PBEsol predicts that the tetragonal La₂ScTe₂S₂(100) surface (I4/mmm, No. 139) (thickness t = 9.5 Å) has a work function of 3.33 eV.
HSE06 predicts that a Te-on-P substitution (Te_P) (site 2 of 5) in monoclinic In₆P₅As (Pm, No. 6) (site fraction 1/10) has a theoretical widest gap near the Fermi level of 0.880 eV and a theoretical gap between filled and empty levels of 0.000 eV.
EV93 gives Sc substituting for Zr in ZrMo2O8 (C2/c) (1 in 4) a net spin moment of the cell of 0.996 μB and a largest spin moment on one atom of 0.110 μB.
r²SCAN+rVV10 gives an As-on-Se substitution (As_Se) (site 1 of 5) in trigonal Pt₄SSe₅Te₂ (P3m1, No. 156) (site fraction 1/15) a substitution energy of 0.13 eV.
PBEsol predicts that neutral H at an interstitial site (Hᵢ) in tetragonal PtNi₄ (I4/m, No. 87) (in the nickel-rich limit, using a cell of 30 atoms) has a defect formation energy of 0.02 eV.
HSE06 gives the monoclinic Au₆Ag₂Zn₃(100) surface (C2/m, No. 12) (thickness t = 9.2 Å) a theoretical band gap of 0.00 eV.
MGGAC predicts that a neutral H interstitial in LaCo12B6 (R-3m) (38-atom cell) has a density of states within about 0.4 eV of the Fermi level of 0.567 states/eV per atom, a spin polarisation near the Fermi level of -27.39 %, a net spin moment of the cell of 19.71 μB and a largest spin moment on one atom of 1.489 μB.
PBEsol+DMFT predicts that a Ti-on-Cu substitution (Ti_Cu) in chalcopyrite CuBSe₂ (I-42d, No. 122) (site fraction 1/8) has a largest lasting moment of a d shell in the paramagnet of 2.520 μB and a largest instantaneous moment of a d shell of 2.704 μB.